Computed values

Compound  Symmetry  System  Method  Remark  Result
gas-phase dissociation HfH3(SH)⁺ (rearranged) → HfH3 + SH⁺  -  -  ωB97M-V//ωB97X-D3(BJ)  not checked against measurements  D(0 K) 5.81 eV
anatase titania  I4_1/amd, no. 141  Co_i center  HSE06 hybrid DFT  a lower state may be missing; less sure for a partly filled d or f shell; a charge may not be stable; an unsure finite-size correction; the host's gap is unsure; this method missed its lab check  trap level E_t − E_v (5+/4+) 0.17 eV; trap depth E_c − E_t (5+/4+) 3.51 eV